{"compound": "Ca2BiInO6", "space_group": "R-3, rhombohedral", "method": "r2SCAN", "modulus of elasticity in shear [GPa]": 59.3, "E [GPa]": 153, "Poisson ratio": 0.29, "calculated density [g cm⁻³]": 6.10, "bulk modulus −V(∂P/∂V) [GPa]": 118, "elastic anisotropy (universal index)": 0.22}
{"compound": "KCuSbBr6", "space_group": "C2, monoclinic", "method": "r2SCAN+rVV10", "Cu spin moment magnitude (with SOC) [μ_B]": 0.51}